DFT results

Si(001)-(2×1):H surface with SB steps of the rebonded type, bare only at the reaction site, reaction PH3(g) → PH2* + H* (dissociative adsorption) at two neighbouring rebonded atoms at a step's foot (bare Si and bare Si), cell cross-section 4.73 nm² parallel to the surface | r2SCAN+rVV10 | transition-state interatomic distance of the P–Si bond made in the reaction: 2.26 Å | transition-state interatomic distance of the H–Si bond made in the reaction: 2.13 Å | d(P–H) at the TS (bond cleaved): 1.54 Å | lower bound on ν‡ (imaginary mode, absolute value): 227 1/cm